r²SCAN predicts that SrAgAu2Al [I-4m2] has a formation energy per atom of -0.51 eV atom⁻¹.
r²SCAN gives CsCaCuF6 [Imma, no. 74] a formation energy per atom of -2.88 eV atom⁻¹.